Simulation summary

Formula  Symmetry  System  Theory  Mean lattice constant a (of the host's cell) [Å]
W (wolfram)  Im3̄m, cubic  ordered Rh-for-W substitution (1 per 16 W sites), uncharged W₁₅Rh ordered cell, symmetry Pm-3m  RPBE  3.190